Computed values

titanium vanadium oxide (TiVO₄) (Cmmm), ε_biax = +3% in the (001) plane, all other strains zero
functional: LDA
spin polarisation near the Fermi level: 96.27 %
largest spin moment on one atom: 0.917 μB

La₂MoN₂O₂ (P-6m2)
functional: RPBE
remark: doubtful
spin polarisation near the Fermi level: -30.46 %
largest spin moment on one atom: 0.601 μB

potassium iron antimonide (KFe₂Sb₂) (I4/mmm), at the lattice parameters of KFe₂As₂
functional: SCAN
spin polarisation near the Fermi level: -7.13 %
largest spin moment on one atom: 1.803 μB

vanadium aluminum oxide (VAlO₃) (R-3)
functional: PBEsol
spin polarisation near the Fermi level: 99.66 %
largest spin moment on one atom: 1.453 μB

Co-Ag-Al compound Co₂AgAl₂ (I4/mmm)
functional: PBE
spin polarisation near the Fermi level: -51.29 %
largest spin moment on one atom: 1.185 μB

rhombohedral LaFeO₃
functional: r²SCAN
remark: doubtful
spin polarisation near the Fermi level: -9.50 %

vanadium tin selenide (VSnSe₄), nanosheet, -2% uniaxial strain along the shortest lattice vector
functional: PBE
remark: doubtful
spin polarisation near the Fermi level: 6.41 %
largest spin moment on one atom: 0.184 μB

vanadium selenide (VSe₂), nanosheet
functional: PBEsol
spin polarisation near the Fermi level: -10.89 %